{"compound": "C6 Cl4 S4", "space_group": "No. 14", "method": "r2SCAN+rVV10", "m_e* [m0]": 1.39}
{"compound": "monoclinic CaGe2O5", "method": "PBEsol+D3", "theoretical energy gap [eV]": 2.6}
{"compound": "Cr2 Sc1 Si2", "space_group": "No. 139", "method": "PBEsol", "remark": "not the ground state", "calculated density [g cm⁻³]": 4.781, "average nearest-neighbour interatomic distance [angstrom]": 2.445, "unit cell dimension a [angstrom]": 3.660, "cell length c [angstrom]": 10.64, "⟨d_NN⟩ (Sc site, 16-fold coordination) [angstrom]": 3.033}
{"compound": "Ta4 Zr1", "space_group": "No. 87", "method": "PET-OMat-S (machine-learned potential)", "Voigt–Reuss–Hill shear modulus [GPa]": 32.10, "Young's modulus E in the Hill approximation [GPa]": 89.93, "stiffness matrix element C11 [GPa]": 192.8, "stiffness matrix element C12 [GPa]": 129.2, "stiffness matrix element C13 [GPa]": 129.8, "stiffness matrix element C33 [GPa]": 193.9}
{"compound": "Ca2 Cu2 Mg3", "space_group": "No. 12", "method": "r2SCAN-L", "theoretical energy gap [eV]": 0.0}
{"compound": "Co1 Ni2", "space_group": "No. 164", "method": "MACE-MPA-0 (machine-learned potential)", "Voigt–Reuss–Hill shear modulus [GPa]": 102.5, "Young's modulus E in the Hill approximation [GPa]": 264.4, "stiffness matrix element C11 [GPa]": 371.1, "stiffness matrix element C12 [GPa]": 143.5, "stiffness matrix element C13 [GPa]": 117.6, "stiffness matrix element C33 [GPa]": 386.7}
{"compound": "Hf5 Rh1 Ru4", "space_group": "No. 123", "method": "HSE06", "average DOS within approximately ±0.2 eV of the Fermi level [states/eV per atom]": 0.208}
{"compound": "BaPt2Sb2", "space_group": "I4/mmm", "method": "MACE-MPA-0 (machine-learned potential)", "enthalpy of formation [eV atom⁻¹]": -0.7}
{"compound": "Co3Ni", "space_group": "R-3m", "system": "+3% biaxial strain in the (0001) plane", "method": "MACE-MPA-0 (machine-learned potential)", "strain energy per atom [meV per atom]": 23.46, "direction-averaged in-plane stress σ_ip (positive for tension) [GPa]": 10.60}
{"compound": "Ag1 Al1 Hg2 S4", "space_group": "No. 121", "method": "HSE06", "theoretical energy gap [eV]": 1.6}
{"compound": "Bi1 Cu1 Eu1", "space_group": "No. 194", "method": "PBEsol", "remark": "doubtful: the average over energy may be far from the value at the Fermi level itself, and can even change the other way", "average DOS within approximately ±0.2 eV of the Fermi level [states/eV per atom]": 1.406, "spin polarization near E_F [%]": 96.09}
{"compound": "AgCd2GaS4", "space_group": "Pmn21", "system": "-3% biaxial strain in the (001) plane", "method": "TASK", "m_e* [m0]": 0.22}
{"compound": "Rh3Ga", "space_group": "Fm-3m", "method": "r²SCAN", "remark": "doubtful: the cell is unstable against strain in DFT", "stiffness matrix element C11 [GPa]": 207.2, "stiffness matrix element C12 [GPa]": 224.4, "stiffness matrix element C44 [GPa]": 101.2}
{"compound": "In2Al3P5", "space_group": "R3m", "system": "+1% biaxial strain in the (0001) plane", "method": "PBEsol", "V/N [Å^3/atom]": 23}
{"compound": "C34H20F4O2", "space_group": "No. 2", "system": "at a pressure of 6 GPa", "method": "HSE06+D3(BJ)", "remark": "without LO-TO splitting", "highest phonon wavenumber at q = 0 (without LO–TO splitting) [cm⁻¹]": 3311}
{"compound": "Cr2 Ge2 Np1", "space_group": "No. 139", "method": "PBEsol+U", "V/N [Å^3/atom]": 17}
{"compound": "Ni1 Pt1", "space_group": "No. 166", "system": "ferromagnetic configuration", "method": "WC", "net spin moment [μB/atom]": 0.5, "measured": "Ni1 Pt1 (disordered, Fm-3m): saturation moment per atom 0.25 μB (disordered, vibrating sample magnetometer)"}
{"compound": "C2 F6 Hg2 O6 S2", "space_group": "No. 2", "method": "r2SCAN+D3(BJ)", "remark": "without LO-TO splitting", "highest phonon wavenumber at q = 0 (without LO–TO splitting) [cm⁻¹]": 1268}
{"compound": "Rh8 V1", "space_group": "No. 139", "system": "at a pressure of 3 GPa", "method": "HISS", "V/N [Å^3/atom]": 13}
{"compound": "C3 Si2 Ta1", "space_group": "No. 156", "system": "at a pressure of 6 GPa", "method": "r²SCAN", "V/N [Å^3/atom]": 11}
{"compound": "Ni3 Pt1 Ta8", "space_group": "No. 89", "method": "r²SCAN", "average DOS within approximately ±0.4 eV of the Fermi level [states/eV per atom]": 0.801}
{"compound": "Se1 Ti3", "space_group": "No. 63", "method": "PBEsol", "V/N [Å^3/atom]": 16}
{"compound": "GeSi4C4Sn", "space_group": "I-4", "method": "PBEsol", "Voigt–Reuss–Hill shear modulus [GPa]": 122.4, "Young's modulus E in the Hill approximation [GPa]": 293.4, "stiffness matrix element C11 [GPa]": 295.9, "stiffness matrix element C12 [GPa]": 79.86, "stiffness matrix element C13 [GPa]": 107.0}
{"compound": "ordered Ta0.25Nb0.75N", "space_group": "No. 8", "method": "PET-OMat-S (machine-learned potential)", "energy relative to the ordered Pmm2 structure [meV per atom]": -0.101}
{"compound": "La1 Mn2 Sn2", "space_group": "No. 139", "method": "LDA", "remark": "not the ground state", "net spin moment [μB/atom]": 1.3}
{"compound": "Bi2 Zn1", "space_group": "No. 164", "system": "[1-100], [0001] shear strain component = +3.6%", "method": "r²SCAN", "remark": "doubtful: the cells may differ in a second way, such as a distortion that only some of them made, so their differences needn't come from the stated change", "average DOS within approximately ±0.2 eV of the Fermi level [states/eV per atom]": 0.364}
{"compound": "Al1 O6 Pb2 Ta1", "space_group": "No. 123", "system": "ordering with P4/mmm symmetry, 67% of pairs unlike", "method": "PET-OMAD-S (machine-learned potential)", "V/N [Å^3/atom]": 12}
{"compound": "C6H4FNO2", "space_group": "P-1", "system": "at 1.5 GPa", "method": "r2SCAN+D3(BJ)", "theoretical energy gap [eV]": 3.8}
{"compound": "Al1 B3 N3 P1", "space_group": "No. 187", "method": "HSE06", "photon energy at which the absorption coefficient reaches 10 μm⁻¹ [eV]": 3.307, "optical reflectivity at a wavelength of 589 nm [%]": 18.89, "refractive index at 589 nm": 2.537, "optical constant k at λ = 589 nm": 0.003, "refractive index at 193 nm": 2.251, "optical constant k at λ = 193 nm": 1.004}
{"compound": "Fe1 Hf1 Mn1 Rh1", "space_group": "No. 216", "method": "PBEsol", "net spin moment [μB/atom]": 1.1}
{"compound": "B1 Co6 Ge1 Si1", "space_group": "No. 174", "system": "ferromagnetic configuration", "method": "PBEsol", "theoretical energy gap [eV]": 0.0}
{"compound": "Al1 Nb2 Rh2 Sb1", "space_group": "No. 122", "method": "PBEsol", "enthalpy of formation [eV atom⁻¹]": -0.5}